{"compound": "Be1 P4 Si2 Zn1", "space_group": "#82", "system": "H at an interstitial site (H_i)", "method": "the study of a defect (r2SCAN, against HSE06's band edges)", "ΔEf of the defect at midgap under optimal growth conditions for its formation [eV]": 1.76}
{"compound": "Cu2 Si1 Te3", "space_group": "#9", "system": "Li at an interstitial site (Li_i)", "method": "the study of a defect (r2SCAN+rVV10, against HSE06's band edges)", "ΔEf of the defect at midgap under optimal growth conditions for its formation [eV]": 1.02, "interstitial E_f at EF = Eg/2 (elemental chemical potential) [eV]": -0.75}